Experiment gives AgI (Fm-3m) a bulk modulus of 26 GPa (B1, 298 K, high-pressure phase, extrapolated to zero pressure, Birch-Murnaghan fit with K0' assumed 5.4, high-pressure X-ray diffraction). According to r²SCAN+rVV10, rock salt silver monoiodide has a bulk modulus of 43 GPa.

At the DFT-r2SCAN level, Ti5Si3Te (P21/c) shows a bulk modulus of 127 GPa.

According to DFT-r2SCAN, Al1 Fe4 Ir3 (Pmmm, #47) has a bulk modulus of 235 GPa.

According to DFT-PBEsol, Na2TlHf6N9 (P-31m) has a bulk modulus of 139 GPa.

At the r²SCAN+rVV10 level, Ba5 Br2 Nb1 O9 Sc2 (P4mm, #99) shows a bulk modulus of 74 GPa.

According to r²SCAN+rVV10, ordered CaMg₂As₀.₅P₁.₅ (P-3m1, #164) has a bulk modulus of 61 GPa.

According to DFT-r2SCAN, C12 Sc3 V11 (Cm, #8) has a bulk modulus of 171 GPa.

At the r²SCAN+rVV10 level, Ti2TaFe6AlSi2 (Immm) shows a bulk modulus of 249 GPa.

According to r²SCAN+rVV10, Hg2In3AlSn2P8 (P-4) has a bulk modulus of 72 GPa.

At the DFT-r2SCAN level, Co3 Fe5 (Im-3m, #229) shows a bulk modulus of 206 GPa.

At the r²SCAN+rVV10 level, In2 K1 La1 Pb2 (I4/mmm, #139) shows a bulk modulus of 39 GPa.

According to r²SCAN+rVV10, As1 Mg9 N3 Sb2 (P4/mmm, #123) has a bulk modulus of 90 GPa.

Experiment gives TiO2 (phase not stated) a bulk modulus of 215 GPa. According to DFT-r2SCAN, TiO2 (Cm) has a bulk modulus of 63 GPa.

According to r²SCAN+rVV10, Hg1 O2 Pd1 (C2/m, #12) has a bulk modulus of 83 GPa.

At the DFT-r2SCAN level, Cu24Al7Sn (Imm2) shows a bulk modulus of 149 GPa.

At the DFT-r2SCAN level, cubic dizirconium carbide (Fd-3m, #227) (nonmagnetic calculation) shows a bulk modulus of 133 GPa.

At the DFT-r2SCAN level, B1 N1 Ti2 (Pmma, #51) shows a bulk modulus of 231 GPa.

According to r²SCAN+U, Mo1 O6 Rh2 (P4₂/mnm, #136) has a bulk modulus of 261 GPa.

According to r²SCAN+rVV10, Ge2 Rb2 S5 (C2/c, #15) has a bulk modulus of 17 GPa.

According to DFT-r2SCAN, monoclinic dimagnesium diborate has a bulk modulus of 130 GPa.

At the DFT-r2SCAN level, CuSc7O12 (R3) shows a bulk modulus of 185 GPa.

According to r²SCAN+U, W2O3(PO4)2 (P21/c) has a bulk modulus of 83 GPa.

At the DFT-r2SCAN level, Mg5 O15 Ta4 (P1, #1) shows a bulk modulus of 170 GPa.

According to r²SCAN+U, Cu2Ni2Mo3O12 (Pnma) has a bulk modulus of 84 GPa.

At the r²SCAN+rVV10 level, O5 S1 Te1 (P-1, #2) shows a bulk modulus of 46 GPa.

At the DFT-r2SCAN level, ordered Zn₂Ga₀.₅Al₀.₅AsSe₂ (P2, #3) shows a bulk modulus of 66 GPa.

At the r²SCAN+rVV10 level, IrOsSbTeSeS (Pca21) shows a bulk modulus of 157 GPa.

According to r²SCAN+rVV10, As1 Hg1 Sb1 Sn3 (P2₁/m, #11) has a bulk modulus of 54 GPa.

According to DFT-r2SCAN, Ir1 V4 (I4/m, #87) has a bulk modulus of 241 GPa.

According to DFT-r2SCAN, orthorhombic copper(II) niobate has a bulk modulus of 132 GPa.

At the DFT-r2SCAN level, As16 Be1 Ca7 Mn16 (Cm, #8) shows a bulk modulus of 57 GPa.

According to r²SCAN+U, O8 Rh1 Sc1 V2 (Pnnm, #58) has a bulk modulus of 99 GPa.